crystal  case  functional  remark  result
free-standing ZrO2 slab (parent phase: cubic Fm-3m, orientation: (111), cation layers: 5)  each surface carrying 2 added H2O per 45 Å²  r2SCAN on r2SCAN+rVV10 geometries  not checked against measurements; the film left that phase as it relaxed, and what it became depends on the search  slab energy in excess of the bulk crystal and free H2O at 0 K, divided by the total area of both surfaces -0.086 J/m²; energy with respect to the bulk monoclinic (P21/c) phase and isolated H2O at 0 K 143.7 meV per cation
freestanding (101)-oriented Hf0.5Zr0.5O2 thin film 8 cation layers thick, cut from the ferroelectric orthorhombic Pca2_1 phase  alternating hafnium and zirconium planes, polar along c, oxygen atoms added in peroxide form, 1 for every 37 Å² of each face  r2SCAN on r2SCAN+rVV10 geometries  not checked against measurements; includes the effect of the field from its faces' net charge; it may have no barrier to the lower form; only metastable  slab energy in excess of the bulk crystal and free O2 at 0 K, divided by the total area of both surfaces 1.823 J/m²; energy with respect to the bulk monoclinic (P21/c) phase and isolated O2 at 0 K 578.1 meV per cation
isolated slab with 6 metal-atom layers built from bulk P42/nmc HfO2 in the (001) orientation  (a, b, c) = (3.6, 3.6, 5.2) Å for indexing, 2:1 F-for-O exchange on both faces, 1 O replaced per face per 25 Å² cell  one-shot HSE06 on r2SCAN+rVV10 orbitals and geometries  not checked against measurements; the film left that phase as it relaxed, and what it became depends on the search  surface excess energy per unit area, averaged over the top and bottom surfaces and referenced to the crystal and free HF and H2O at 0 K -0.488 J/m²; relative energy (references: monoclinic P21/c bulk, free HF and free H2O, 0 K) 26.5 meV per cation